Calculations on N1 Y2 in No. 166 with PBEsol yield a volume of 20.3 Å³ per atom. With PBEsol, we obtain for Mg3Cd2HgTe6 in P3m1 a formation energy of -0.56 eV per atom.